Relaxed structures from a DFT study of N on O's site in a stack of amorphous HfO2 between Ru(0001) electrodes

They can include metastable forms and reference structures, such as a clean host or a free molecule. Learned potentials proposed many of the starting structures, and made any amorphous part.

A periodic cell (Hf43NO85Ru75), relaxed in r2SCAN:
204
Lattice="9.7515 0 0 0.3751 9.7442 0 0.8912 0.2495 27.3937" pbc="T T T"
Ru 9.473 0.341 0.028
Ru 2.325 0.975 0.027
Ru 7.582 2.307 0.03
Ru 5.779 4.19 0.005
Ru 8.316 4.834 0.04
Ru 9.083 7.41 0.024
Ru 0.41 2.847 0.111
Ru 3.843 0.511 2.03
Ru 6.45 1.168 2.022
Ru 4.581 3.119 2.02
Ru 2.716 5.092 1.981
Ru 5.325 5.746 1.995
Ru 7.947 6.363 2.037
Ru 0.837 7.006 2.028
Ru 3.471 7.666 1.994
Ru 6.093 8.32 1.988
Ru 1.596 9.613 2.049
Ru 9.083 1.804 2.118
Ru 1.96 2.464 2.13
Ru 7.222 3.753 2.136
Ru 9.844 4.429 2.109
Ru 8.701 8.962 2.053
Ru 9.454 0.292 4.21
Ru 2.354 0.944 4.202
Ru 4.968 1.598 4.176
Ru 7.582 2.231 4.203
Ru 0.46 2.905 4.209
Ru 3.087 3.598 4.174
Ru 5.696 4.242 4.158
Ru 8.345 4.873 4.197
Ru 1.241 5.525 4.188
Ru 3.84 6.161 4.176
Ru 6.455 6.815 4.181
Ru 9.096 7.459 4.194
Ru 1.968 8.099 4.197
Ru 4.596 8.752 4.179
Ru 7.202 9.398 4.186
Ru 6.455 1.171 6.343
Ru 9.085 1.821 6.339
Ru 1.977 2.476 6.304
Ru 4.588 3.137 6.281
Ru 7.182 3.769 6.292
Ru 9.838 4.436 6.326
Ru 2.711 5.084 6.337
Ru 7.965 6.354 6.324
Ru 3.462 7.678 6.334
Ru 1.579 9.623 6.333
Ru 3.828 0.504 6.35
Ru 5.339 5.733 6.36
Ru 0.831 7.031 6.363
Ru 6.058 8.324 6.351
Ru 8.688 8.967 6.356
Ru 0.555 2.907 8.344
Ru 3.135 3.578 8.321
Ru 9.44 0.262 8.419
Ru 2.33 0.991 8.445
Ru 4.969 1.688 8.363
Ru 7.512 2.297 8.361
Ru 5.685 4.199 8.365
Ru 8.329 4.748 8.366
Ru 1.209 5.515 8.448
Ru 6.511 6.832 8.435
Ru 9.048 7.432 8.404
Ru 1.97 8.149 8.381
Ru 7.117 9.471 8.411
Ru 3.813 6.147 8.499
Ru 4.54 8.743 8.455
O 1.555 2.178 10.181
O 8.651 3.633 10.293
O 7.73 7.262 10.309
O 9.313 0.191 10.526
O 6.439 0.38 10.508
O 1.177 5.392 10.641
O 3.621 5.952 10.804
Hf 8.853 5.618 10.927
Hf 2.051 7.347 10.949
Hf 5.569 6.401 10.994
Hf 4.473 0.251 11.199
Hf 9.564 2.088 11.23
Hf 2.606 3.807 11.158
Hf 8.209 8.999 11.49
O 3.943 2.16 11.579
O 6.883 5.063 11.603
O 9.836 7.49 11.79
O 3.031 9.013 11.776
O 5.934 8.189 11.865
O 0.939 3.4 12.334
O 8.002 1.235 12.64
O 3.368 4.207 12.973
O 8.876 5.39 12.988
O 2.215 6.956 13.129
N 9.421 1.274 13.204
O 5.229 6.123 13.189
O 4.653 0.331 13.314
O 6.136 3.027 13.573
O 8.019 8.553 13.56
Hf 4.294 2.429 13.716
Hf 7.034 4.727 13.655
O 2.229 1.568 13.843
Hf 2.691 9.309 13.837
Hf 10.075 6.729 13.859
Hf 6.01 7.965 13.922
Hf 3.495 5.823 14.333
Hf 0.768 2.92 14.372
O 10.548 8.692 14.513
O 1.362 4.996 14.615
O 4.144 8.043 14.651
Hf 8.373 0.424 14.788
O 6.924 6.329 14.93
O 8.501 3.755 15.029
O 4.328 4.255 15.284
O 4.345 1.616 15.675
O 9.822 1.521 15.908
O 9.551 6.594 15.889
O 6.384 8.681 15.873
O 2.636 9.58 15.957
O 7.262 1.457 16.138
O 2.595 6.73 16.084
O 1.958 3.108 16.181
O 8.869 8.899 16.5
Hf 4.616 9.498 16.504
Hf 1.152 8.321 16.644
Hf 1.285 5.136 16.732
Hf 7.566 7.068 16.721
Hf 4.024 3.174 16.949
Hf 7.94 3.296 16.945
O 7.733 5.28 17.627
O 5.335 6.472 17.602
Hf 0.999 1.898 17.709
O 5.914 3.487 17.715
O 9.858 3.802 17.72
O 3.05 4.775 17.826
Hf 7.434 0.258 17.924
O 5.471 0.641 18.001
O 1.172 6.772 18.065
O 3.827 8.734 18.158
O 1.049 9.644 18.234
O 3.016 1.808 18.252
O 8.469 1.925 18.439
Hf 3.336 6.788 18.402
O 7.477 8.065 18.502
Hf 6.069 5.177 18.91
Hf 4.316 0.796 19.676
O 4.348 6.059 20.023
O 8.596 9.735 20.038
O 2.411 7.546 20.114
O 7.372 6.115 20.226
O 8.41 3.893 20.311
O 1.666 4.721 20.336
Hf 1.039 9.038 20.27
O 5.516 8.756 20.407
O 10.37 1.565 20.521
Hf 9.643 5.474 20.476
O 5.589 4.07 20.622
O 9.508 7.496 20.628
O 6.141 1.419 20.667
Hf 7.431 8.107 20.67
Hf 8.313 1.95 20.811
O 3.184 9.734 20.793
O 3.649 2.424 20.929
Hf 3.376 4.519 21.296
Hf 4.011 7.768 21.399
Hf 6.918 4.984 21.963
Hf 2.035 1.448 22.109
O 5.876 6.831 22.167
Hf 5.361 2.344 22.3
O 1.259 9.294 22.29
O 8.975 5.472 22.384
O 3.012 6.179 22.428
O 7.336 3.017 22.458
O 8.752 1.16 22.749
O 2.116 3.437 22.74
O 7.685 8.517 22.733
O 4.9 4.231 22.918
O 3.999 1.107 23.055
O 4.061 8.309 23.376
Hf 9.416 9.022 23.596
O 10.385 7.267 23.921
O 7.029 5.362 24.053
Hf 6.222 7.478 24.112
O 1.726 1.282 24.181
Hf 2.677 6.848 24.299
Hf 8.042 2.175 24.389
O 9.412 3.632 24.42
O 6.042 2.346 24.463
Hf 9.163 5.742 24.497
Hf 1.701 3.243 24.756
Hf 3.872 9.923 24.787
Hf 5.423 4.303 24.987
O 4.644 6.287 25.022
O 1.602 5.32 25.099
O 8.015 7.394 25.134
O 8.522 0.365 25.209
O 5.691 9.089 25.228
O 3.622 3.553 25.284
O 2.526 8.545 25.37
Ru 5.875 1.886 27.336
Ru 2.021 5.69 27.321
Ru 4.723 6.376 27.272
Ru 7.437 7.049 27.276
Ru 5.512 9.028 27.314
Ru 8.171 9.707 27.32
Ru 3.892 3.752 27.373
Ru 2.823 8.379 27.387

A periodic cell (Hf43NO85Ru75), relaxed in r2SCAN:
204
Lattice="9.7515 0 0 0.3751 9.7442 0 0.8912 0.2495 27.3937" pbc="T T T"
Ru 9.443 0.321 0.035
Ru 2.29 0.95 0.048
Ru 7.545 2.281 0.041
Ru 5.733 4.16 0.018
Ru 9.053 7.391 0.02
Ru 1.914 8.117 0.004
Ru 0.383 2.828 0.119
Ru 8.285 4.794 0.064
Ru 3.807 0.483 2.049
Ru 6.422 1.141 2.032
Ru 4.548 3.099 2.035
Ru 2.682 5.069 1.992
Ru 5.291 5.722 2.009
Ru 7.916 6.342 2.045
Ru 0.805 6.984 2.028
Ru 3.44 7.641 2.007
Ru 6.062 8.297 1.996
Ru 9.047 1.784 2.126
Ru 1.923 2.441 2.136
Ru 7.184 3.73 2.138
Ru 9.808 4.404 2.119
Ru 8.664 8.935 2.055
Ru 1.56 9.587 2.063
Ru 9.414 0.265 4.211
Ru 2.312 0.924 4.202
Ru 4.942 1.573 4.188
Ru 7.548 2.205 4.225
Ru 0.421 2.882 4.22
Ru 3.047 3.573 4.183
Ru 5.657 4.217 4.172
Ru 8.313 4.849 4.215
Ru 1.212 5.503 4.188
Ru 3.805 6.133 4.192
Ru 6.419 6.795 4.189
Ru 9.065 7.444 4.202
Ru 1.934 8.073 4.211
Ru 4.562 8.728 4.198
Ru 7.17 9.377 4.201
Ru 3.787 0.481 6.349
Ru 1.919 2.435 6.278
Ru 4.542 3.124 6.309
Ru 7.134 3.741 6.305
Ru 9.826 4.398 6.333
Ru 7.921 6.364 6.305
Ru 3.429 7.646 6.342
Ru 1.537 9.603 6.348
Ru 6.422 1.145 6.368
Ru 9.065 1.796 6.386
Ru 2.683 5.046 6.385
Ru 5.311 5.708 6.374
Ru 0.791 7.001 6.366
Ru 6.025 8.3 6.372
Ru 8.661 8.955 6.386
Ru 8.305 4.746 8.314
Ru 2.304 0.906 8.414
Ru 4.941 1.653 8.366
Ru 7.505 2.289 8.389
Ru 3.054 3.487 8.365
Ru 5.642 4.162 8.376
Ru 6.49 6.804 8.433
Ru 9.014 7.398 8.414
Ru 1.925 8.118 8.378
Ru 7.092 9.437 8.444
Ru 9.412 0.22 8.495
Ru 10.12 2.917 8.48
Ru 1.206 5.524 8.452
Ru 3.817 6.12 8.5
Ru 4.491 8.748 8.468
O 1.847 2.304 9.915
O 8.85 3.65 9.976
O 7.7 7.099 10.355
O 6.506 0.256 10.555
O 1.297 5.378 10.618
O 9.276 0.248 10.685
O 3.733 5.964 10.791
Hf 2.135 7.34 10.923
Hf 8.938 5.44 11.003
Hf 2.823 3.921 11.117
Hf 5.726 6.276 11.091
Hf 4.585 0.227 11.155
O 4.067 2.164 11.542
Hf 8.232 8.8 11.522
O 7.039 4.856 11.61
Hf 0.91 1.325 11.742
O 9.967 7.397 11.687
O 2.599 9.338 11.721
O 5.728 8.127 11.869
O 1.279 3.259 12.191
O 3.575 4.254 12.921
O 9.254 4.876 12.977
O 8.026 7.038 13.126
O 2.381 7.091 13.116
O 5.416 6.017 13.184
O 4.443 0.28 13.28
N 9.314 1.595 13.257
O 7.613 9.451 13.376
O 2.184 1.499 13.697
Hf 4.377 2.446 13.699
O 6.234 3.059 13.689
Hf 7.251 4.743 13.704
Hf 10.086 6.672 13.759
Hf 2.9 9.192 13.846
Hf 6.278 7.894 13.933
Hf 0.716 2.99 14.259
Hf 3.639 5.842 14.328
O 10.48 8.698 14.422
O 1.551 5.063 14.531
O 4.34 7.903 14.684
Hf 8.468 0.568 14.769
O 8.655 3.879 15.226
O 6.814 6.135 15.186
O 4.285 4.21 15.282
O 4.352 1.575 15.637
O 9.586 6.574 15.794
O 6.495 8.644 15.882
O 2.698 9.482 15.867
O 9.874 1.571 16.005
O 7.318 1.523 16.189
O 1.953 3.121 16.189
O 2.627 6.748 16.164
O 8.902 8.888 16.507
Hf 4.701 9.439 16.473
Hf 1.364 5.097 16.627
Hf 1.151 8.313 16.566
Hf 7.649 7.05 16.758
Hf 4.046 3.136 16.937
Hf 7.974 3.321 17.028
O 5.959 3.549 17.678
O 5.347 6.48 17.672
Hf 1.022 1.928 17.787
O 3.094 4.755 17.813
Hf 7.485 0.263 17.921
O 9.956 3.916 17.905
O 7.886 5.331 17.861
O 5.509 0.647 17.967
O 1.036 6.654 18.06
O 3.88 8.74 18.127
O 3.043 1.788 18.235
O 1.1 9.614 18.187
Hf 3.373 6.773 18.363
O 8.51 1.953 18.491
O 7.491 8.094 18.512
Hf 6.043 5.167 18.981
Hf 4.345 0.766 19.648
Hf 9.607 5.488 19.663
O 4.319 6 20.044
O 2.46 7.553 20.032
O 8.648 9.733 20.064
O 7.369 6.122 20.223
Hf 1.045 8.99 20.209
O 1.563 4.807 20.282
O 10.417 1.556 20.428
O 8.511 3.929 20.387
O 9.534 7.404 20.43
O 5.55 8.725 20.39
O 6.153 1.416 20.624
O 5.681 4.036 20.649
Hf 7.482 8.095 20.68
Hf 8.359 1.979 20.806
O 3.218 9.714 20.784
O 3.614 2.457 20.867
Hf 3.214 4.537 21.293
Hf 4.037 7.75 21.375
Hf 7.06 5.012 21.977
Hf 2.021 1.422 22.064
Hf 5.338 2.413 22.212
O 5.907 6.826 22.171
O 1.247 9.257 22.225
O 2.95 6.224 22.42
O 7.325 3.01 22.459
O 8.901 5.661 22.508
O 2.012 3.427 22.696
O 7.72 8.565 22.735
O 8.887 1.266 22.751
O 4.762 4.228 22.919
O 3.987 1.142 22.989
O 4.091 8.323 23.359
Hf 9.436 9.094 23.572
O 6.949 5.318 24.096
Hf 6.179 7.447 24.118
O 10.374 7.396 24.113
O 1.726 1.264 24.156
Hf 2.646 6.888 24.295
Hf 7.992 2.206 24.366
O 5.987 2.346 24.43
Hf 9.128 5.776 24.447
O 9.357 3.659 24.495
Hf 3.554 0.225 24.739
Hf 1.644 3.237 24.706
Hf 5.327 4.275 24.933
O 4.594 6.286 25.041
O 1.6 5.317 25.062
O 8.458 0.403 25.188
O 7.924 7.35 25.195
O 3.551 3.471 25.308
O 5.687 9.077 25.252
O 2.635 8.575 25.392
Ru 1.988 5.663 27.319
Ru 4.689 6.35 27.283
Ru 7.404 7.02 27.291
Ru 5.481 9.007 27.331
Ru 8.132 9.682 27.321
Ru 5.842 1.868 27.357
Ru 3.858 3.724 27.388

A periodic cell (Hf43NO85Ru75), relaxed in r2SCAN:
204
Lattice="9.7515 0 0 0.3751 9.7442 0 0.8912 0.2495 27.3937" pbc="T T T"
Ru 9.423 0.293 0.032
Ru 7.525 2.252 0.044
Ru 5.716 4.136 0.021
Ru 9.033 7.362 0.017
Ru 1.897 8.096 0
Ru 2.274 0.929 0.052
Ru 0.366 2.799 0.114
Ru 8.268 4.77 0.06
Ru 6.403 1.11 2.035
Ru 4.528 3.069 2.035
Ru 2.664 5.039 1.988
Ru 5.273 5.693 2.011
Ru 7.898 6.311 2.044
Ru 0.786 6.955 2.026
Ru 3.419 7.611 2.007
Ru 6.043 8.266 2
Ru 3.788 0.455 2.05
Ru 9.029 1.754 2.124
Ru 1.904 2.415 2.133
Ru 7.164 3.699 2.13
Ru 9.79 4.376 2.113
Ru 8.646 8.904 2.055
Ru 1.539 9.558 2.061
Ru 9.396 0.232 4.211
Ru 2.292 0.89 4.2
Ru 4.919 1.543 4.184
Ru 7.526 2.174 4.217
Ru 0.403 2.852 4.211
Ru 3.028 3.542 4.188
Ru 5.642 4.182 4.173
Ru 8.291 4.812 4.21
Ru 1.19 5.469 4.192
Ru 3.785 6.099 4.191
Ru 6.404 6.758 4.191
Ru 9.043 7.406 4.204
Ru 1.915 8.041 4.205
Ru 4.543 8.694 4.194
Ru 7.152 9.341 4.196
Ru 3.764 0.447 6.344
Ru 1.896 2.402 6.288
Ru 4.527 3.09 6.314
Ru 7.122 3.703 6.311
Ru 9.787 4.375 6.335
Ru 7.912 6.299 6.331
Ru 3.411 7.61 6.339
Ru 1.52 9.562 6.348
Ru 6.402 1.104 6.356
Ru 9.03 1.755 6.363
Ru 2.667 5.019 6.38
Ru 5.292 5.668 6.373
Ru 0.777 6.968 6.361
Ru 6.013 8.264 6.36
Ru 8.642 8.911 6.379
Ru 2.293 0.854 8.433
Ru 4.924 1.605 8.365
Ru 7.458 2.215 8.369
Ru 0.415 2.869 8.372
Ru 3.04 3.457 8.361
Ru 5.645 4.134 8.378
Ru 8.293 4.697 8.371
Ru 6.467 6.764 8.429
Ru 8.995 7.359 8.408
Ru 1.923 8.082 8.376
Ru 4.488 8.717 8.433
Ru 7.08 9.405 8.442
Ru 9.397 0.195 8.486
Ru 1.183 5.487 8.461
Ru 3.805 6.084 8.499
O 1.825 2.353 9.868
O 8.863 3.556 10.233
O 7.706 7.108 10.309
O 6.53 0.283 10.524
O 1.312 5.332 10.613
O 9.281 0.216 10.713
O 3.772 5.932 10.782
Hf 2.192 7.328 10.945
Hf 8.971 5.539 11.011
Hf 2.886 3.868 11.134
Hf 5.751 6.294 11.131
Hf 4.568 0.254 11.247
Hf 9.712 2.084 11.332
Hf 8.196 8.767 11.533
O 4.159 2.218 11.553
O 7.071 4.893 11.624
O 9.987 7.413 11.656
O 3.066 9.082 11.682
O 5.894 8.168 11.867
O 1.37 3.183 12.225
O 3.585 4.289 12.942
O 9.317 4.91 12.95
O 2.325 7.028 13.114
O 8.042 7.032 13.082
O 5.421 6.06 13.195
O 4.548 0.374 13.325
N 9.135 1.875 13.26
O 7.674 9.451 13.403
O 6.272 3.134 13.742
Hf 7.32 4.783 13.733
Hf 4.413 2.503 13.753
Hf 10.109 6.693 13.76
Hf 2.876 9.333 13.792
O 2.323 1.594 13.908
Hf 6.286 7.924 13.953
Hf 0.844 2.979 14.27
Hf 3.634 5.892 14.329
O 10.518 8.787 14.372
O 1.552 5.056 14.57
O 4.317 7.977 14.594
Hf 8.464 0.679 14.762
O 6.847 6.202 15.183
O 8.685 3.986 15.283
O 4.276 4.259 15.309
O 4.425 1.641 15.699
O 9.615 6.653 15.783
O 6.487 8.681 15.894
O 2.738 9.497 15.877
O 9.937 1.576 15.967
O 7.349 1.593 16.195
O 2.642 6.795 16.168
O 1.973 3.163 16.264
Hf 1.164 8.379 16.532
O 8.906 8.95 16.49
Hf 4.712 9.499 16.474
Hf 1.37 5.143 16.651
Hf 7.681 7.118 16.763
Hf 4.059 3.197 16.974
Hf 7.989 3.406 17.053
O 5.978 3.615 17.701
O 5.354 6.537 17.671
Hf 1.038 1.97 17.795
O 3.106 4.821 17.846
Hf 7.508 0.318 17.921
O 9.963 3.968 17.932
O 7.902 5.406 17.874
O 5.542 0.702 17.98
O 1.037 6.708 18.063
O 3.929 8.813 18.163
O 1.119 9.652 18.179
O 3.055 1.832 18.262
Hf 3.382 6.84 18.359
O 8.548 1.995 18.483
O 7.512 8.148 18.517
Hf 6.051 5.238 18.986
Hf 4.359 0.789 19.641
Hf 9.625 5.533 19.68
O 4.331 6.065 20.044
O 2.466 7.593 20.034
O 8.67 9.779 20.062
O 7.373 6.178 20.24
Hf 1.059 9.033 20.203
O 1.575 4.841 20.3
O 10.432 1.598 20.431
O 8.495 3.975 20.372
O 9.549 7.449 20.447
O 5.57 8.765 20.419
O 6.179 1.459 20.625
O 5.657 4.093 20.654
Hf 7.505 8.149 20.686
Hf 8.37 2.024 20.802
O 3.228 9.747 20.786
O 3.63 2.484 20.876
Hf 3.249 4.573 21.282
Hf 4.043 7.788 21.381
Hf 7.057 5.05 21.978
Hf 2.038 1.458 22.06
Hf 5.348 2.437 22.213
O 5.901 6.851 22.195
O 1.262 9.293 22.224
O 2.964 6.252 22.419
O 7.333 3.049 22.455
O 8.907 5.679 22.507
O 8.889 1.296 22.745
O 2.032 3.459 22.699
O 7.74 8.586 22.749
O 4.767 4.251 22.928
O 4.003 1.162 22.995
O 4.092 8.346 23.373
Hf 9.462 9.127 23.569
O 6.956 5.339 24.102
O 10.376 7.413 24.107
Hf 6.181 7.465 24.132
O 1.734 1.288 24.152
Hf 2.649 6.906 24.293
Hf 8.002 2.232 24.357
O 5.999 2.365 24.423
Hf 9.129 5.797 24.444
O 9.365 3.684 24.499
Hf 3.553 0.242 24.738
Hf 1.655 3.261 24.698
Hf 5.332 4.289 24.934
O 4.593 6.297 25.047
O 1.609 5.336 25.071
O 8.486 0.436 25.19
O 7.925 7.36 25.218
O 3.561 3.47 25.308
O 5.687 9.096 25.263
O 2.625 8.593 25.392
Ru 1.973 5.642 27.317
Ru 4.674 6.331 27.283
Ru 7.385 6.994 27.295
Ru 5.462 8.985 27.335
Ru 8.11 9.654 27.327
Ru 5.822 1.844 27.359
Ru 3.845 3.699 27.385

A periodic cell (Hf43NO85Ru75), relaxed in r2SCAN:
204
Lattice="9.7515 0 0 0.3751 9.7442 0 0.8912 0.2495 27.3937" pbc="T T T"
Ru 9.461 0.297 0.03
Ru 7.559 2.254 0.038
Ru 2.983 3.452 -0.001
Ru 5.747 4.141 0.011
Ru 9.069 7.367 0.01
Ru 1.927 8.097 0.005
Ru 2.304 0.933 0.054
Ru 0.398 2.802 0.119
Ru 8.3 4.775 0.057
Ru 3.826 0.459 2.046
Ru 6.436 1.114 2.025
Ru 4.566 3.073 2.03
Ru 2.699 5.044 1.988
Ru 5.309 5.696 2.004
Ru 7.932 6.317 2.037
Ru 0.82 6.957 2.026
Ru 3.457 7.615 2.004
Ru 6.077 8.271 1.993
Ru 8.681 8.907 2.049
Ru 9.064 1.757 2.121
Ru 1.94 2.417 2.138
Ru 7.197 3.705 2.118
Ru 9.826 4.381 2.115
Ru 1.575 9.562 2.058
Ru 9.432 0.235 4.206
Ru 2.334 0.887 4.195
Ru 4.956 1.547 4.178
Ru 7.561 2.18 4.209
Ru 0.437 2.855 4.205
Ru 3.072 3.547 4.184
Ru 5.68 4.186 4.166
Ru 8.325 4.818 4.203
Ru 1.228 5.473 4.189
Ru 3.824 6.103 4.185
Ru 6.442 6.762 4.185
Ru 9.079 7.41 4.197
Ru 1.952 8.044 4.201
Ru 4.582 8.7 4.189
Ru 7.189 9.345 4.189
Ru 3.808 0.449 6.341
Ru 9.065 1.756 6.345
Ru 1.944 2.403 6.268
Ru 4.573 3.093 6.31
Ru 7.164 3.709 6.306
Ru 9.823 4.385 6.319
Ru 7.952 6.304 6.325
Ru 3.453 7.614 6.333
Ru 1.558 9.563 6.339
Ru 6.443 1.107 6.353
Ru 2.708 5.025 6.369
Ru 5.334 5.674 6.369
Ru 0.816 6.974 6.356
Ru 6.054 8.268 6.356
Ru 8.681 8.916 6.374
Ru 0.489 2.868 8.317
Ru 3.081 3.456 8.347
Ru 2.332 0.865 8.417
Ru 4.973 1.613 8.363
Ru 7.499 2.223 8.363
Ru 5.689 4.137 8.373
Ru 8.337 4.694 8.37
Ru 1.217 5.484 8.443
Ru 6.511 6.771 8.428
Ru 9.041 7.369 8.406
Ru 1.963 8.089 8.368
Ru 4.531 8.708 8.435
Ru 7.121 9.41 8.441
Ru 9.436 0.198 8.482
Ru 3.843 6.09 8.49
O 1.883 2.371 9.871
O 8.854 3.58 10.229
O 7.736 7.142 10.333
O 6.547 0.278 10.525
O 1.316 5.337 10.584
O 9.306 0.204 10.69
O 3.793 5.929 10.755
Hf 8.968 5.542 11.001
Hf 2.194 7.315 10.952
Hf 2.935 3.892 11.118
Hf 5.755 6.349 11.108
Hf 4.57 0.238 11.23
Hf 9.819 2.102 11.193
O 4.161 2.198 11.551
O 7.037 4.924 11.625
Hf 8.228 8.812 11.588
O 9.992 7.401 11.673
O 3.062 9.059 11.722
O 5.91 8.197 11.88
O 1.403 3.259 12.193
O 3.663 4.256 12.938
O 9.218 4.939 12.974
O 2.376 6.845 13.027
N 9.189 1.95 13.087
O 8.037 7.148 13.143
O 5.421 6.094 13.192
O 4.593 0.357 13.325
O 7.642 9.613 13.427
Hf 4.365 2.455 13.747
O 6.39 2.893 13.714
Hf 7.249 4.858 13.722
Hf 10.136 6.665 13.764
Hf 2.856 9.292 13.828
O 2.359 1.586 13.853
Hf 6.274 8.021 13.973
Hf 0.886 2.927 14.212
Hf 3.66 5.87 14.336
Hf 7.8 1.53 14.447
O 0.967 8.575 14.361
O 1.535 4.992 14.562
O 4.277 7.976 14.598
O 8.357 3.84 15.208
O 6.811 6.25 15.177
O 4.368 4.205 15.276
O 4.425 1.619 15.68
O 9.722 1.692 15.822
O 9.585 6.559 15.772
O 6.426 8.715 15.923
O 2.68 9.586 15.925
O 2.633 6.775 16.15
O 1.997 3.11 16.185
O 7.179 1.671 16.371
Hf 1.086 8.356 16.479
Hf 4.656 9.505 16.544
Hf 1.391 5.114 16.638
O 8.865 8.848 16.583
Hf 7.638 7.137 16.781
Hf 4.072 3.165 16.984
Hf 7.95 3.428 17.145
Hf 0.983 1.904 17.593
O 5.293 6.524 17.666
O 5.939 3.627 17.792
O 9.946 3.937 17.843
O 3.099 4.787 17.812
Hf 7.492 0.302 17.911
O 7.88 5.429 17.905
O 5.487 0.687 18.018
O 1.03 6.668 18.049
O 3.021 1.802 18.212
O 3.875 8.787 18.213
O 1.086 9.649 18.155
Hf 3.314 6.832 18.366
O 8.577 1.967 18.487
O 7.376 8.152 18.544
Hf 6 5.273 19.018
Hf 4.305 0.791 19.658
Hf 9.602 5.55 19.671
O 4.27 6.066 20.047
O 2.401 7.584 20.047
O 8.633 9.776 20.055
Hf 1.02 9.056 20.203
O 8.46 3.976 20.341
O 1.546 4.834 20.283
O 7.343 6.188 20.267
O 9.508 7.455 20.421
O 10.37 1.573 20.533
O 5.511 8.78 20.474
O 6.147 1.465 20.627
O 5.608 4.115 20.69
Hf 7.452 8.167 20.668
Hf 8.346 2.023 20.8
O 3.162 9.741 20.792
O 3.591 2.477 20.879
Hf 3.207 4.563 21.293
Hf 3.98 7.781 21.388
Hf 7.041 5.055 21.988
Hf 2.003 1.441 22.082
Hf 5.324 2.438 22.212
O 5.828 6.812 22.21
O 1.21 9.255 22.251
O 2.911 6.242 22.433
O 7.311 3.058 22.457
O 8.898 5.67 22.522
O 1.99 3.45 22.705
O 8.797 1.249 22.759
O 7.684 8.544 22.753
O 3.987 1.152 22.993
O 4.699 4.228 22.956
O 4.053 8.342 23.381
Hf 9.404 9.092 23.579
O 6.93 5.326 24.108
Hf 6.151 7.457 24.12
O 1.711 1.278 24.166
O 10.345 7.403 24.17
Hf 2.62 6.909 24.304
Hf 7.97 2.215 24.359
O 5.974 2.355 24.43
O 9.34 3.663 24.515
Hf 9.099 5.779 24.459
Hf 3.544 0.243 24.738
Hf 1.633 3.255 24.701
Hf 5.295 4.281 24.929
O 1.611 5.319 25.084
O 4.567 6.29 25.055
O 8.454 0.418 25.206
O 7.895 7.35 25.209
O 3.543 3.42 25.331
O 5.675 9.094 25.255
O 2.617 8.597 25.41
Ru 5.857 1.85 27.349
Ru 2.004 5.642 27.318
Ru 4.7 6.332 27.28
Ru 7.415 6.999 27.286
Ru 5.491 8.989 27.328
Ru 8.144 9.659 27.316
